formula; symmetry; method; remark; energy of mixing from LiBaBi and LiBaSb in the P4/nmm structure [meV/atom]
BiBa2Li2Sb; Imma, orthorhombic; TPSSh; doubtful: it includes the strain energy of another functional's geometry; -0.726